Simulation summary

We ran HSE06 on the (11-20) surface of KScSe2 in R3m (5.9 Å film) and found that its electron affinity is 2.5 eV.

We ran r2SCAN on a (010)-oriented surface of CdHg2SeTe2 in No. 36 (film 11.7 angstroms in thickness) and found that its electron affinity is 4.4 eV.

When a two-dimensional crystal of Bi4Sb2S2Te7 in No. 1 (1-layer slab) is calculated with LDA (remark: doubtful), the electron affinity is 4.9 eV.

When a (11-20)-oriented surface of RbCrSe2 in No. 164 (film 7.6 angstroms in thickness) is calculated with rSCAN, the electron affinity is 3.1 eV.

We ran PBEsol+D3(BJ) on a two-dimensional crystal of In7GaSe5S3 in No. 6 (1-layer slab) (remark: doubtful) and found that its electron affinity is 4.2 eV.

When a two-dimensional crystal of CaI2 in No. 166 (thickness of 2 layers) is calculated with HSEsol, the electron affinity is 2.6 eV.

We ran N12-SX on the (110) surface of SrSiAs2 in I-42d (5.0 Å film) and found that its electron affinity is 2.8 eV.

We ran r2SCAN+D3(BJ) on a two-dimensional crystal of Hf3PtS8 and found that its electron affinity is 5.1 eV.

When a (001)-oriented surface of Sr3Si2As4 in No. 15 (film 12.4 angstroms in thickness) is calculated with PBEsol, the electron affinity is 3.3 eV.

We ran LDA on a two-dimensional crystal of PbMnBr4 in No. 10 (thickness of 3 layers) and found that its electron affinity is 4.3 eV.

When a two-dimensional crystal of ZrSnSe4 in No. 44 (thickness of 2 layers) is calculated with r2SCAN (remark: doubtful), the electron affinity is 5.3 eV.

When the (11-20) surface of Ba2PdSe in R-3m (9.1 Å film) is calculated with HSE06, the electron affinity is 2.2 eV.